Calculated properties

bare Ru(0001), reaction [C6H5N]H* + Ta(NtBu)(NMe2)3 → [C6H5N]Ta(NtBu)(NMe2)2* + HNMe2 (Ta(NtBu)(NMe2)3 = (tert-butylimido)tris(dimethylamido)tantalum) at a full inhibitor layer of aniline (bound by aniline → C6H6N* + ½ H2; 1.9 per nm²), 1.57 nm² cell, gas at 10 Pa by transition-state theory on optB88-vdW//r²SCAN+rVV10 (remark: not checked against measurements; with estimated vibrations) => log10 of the site-normalised net rate (s⁻¹) at 150 °C, parallel reactions not considered -0.8, log10 of the site-normalised net rate (s⁻¹) at 250 °C, parallel reactions not considered -2.0, log10 of the site-normalised net rate (s⁻¹) at 350 °C, parallel reactions not considered -2.7
amorphous SiO2 with 4.1 OH per nm², reaction Ru(acac)2(CO)2 → Ru(acac)2(CO)* + CO (Ru(acac)2(CO)2 = bis(acetylacetonato)dicarbonylruthenium) at a full inhibitor layer of (dimethylamino)trimethylsilane (bound by SiMe3(NMe2) + H* → SiC3H9* + C2H7N; 2.8 per nm²), 1.45 nm² cell, gas at 10 Pa by transition-state theory on optB88-vdW//r²SCAN+rVV10 (remark: not checked against measurements; a higher saddle may lie on the way; from a constrained structure, not a true saddle; one patch of a glass that a learned potential made; the separated products may be too high; the slab has a lower form; with estimated vibrations) => log10 of the site-normalised net rate (s⁻¹) at 150 °C, parallel reactions not considered -28.5, log10 of the site-normalised net rate (s⁻¹) at 250 °C, parallel reactions not considered -23.8, log10 of the site-normalised net rate (s⁻¹) at 350 °C, parallel reactions not considered -20.6